reaction AlI3* → AlI2* + I* on Al-terminated θ-CuAl2(001) precovered with 2.2 hfac per nm², 1.83 nm² cell, hfac: hexafluoroacetylacetonate; rev-vdW-DF2 (remark: the layer has a lower arrangement that the search missed; the surface itself rearranges; the layer rearranges into a lower form than its reference; the search may have missed a lower arrangement of the layer; the barrier may be too low, as DFT didn't follow the whole path); Al-I distance in the transition state (breaking bond): 3.07 Å; magnitude of the transition state's imaginary frequency (rigid slab): 41 cm-1; net Bader charge on the adsorbate in the transition state: -0.91 e; zero-point correction to the forward barrier: -0.03 eV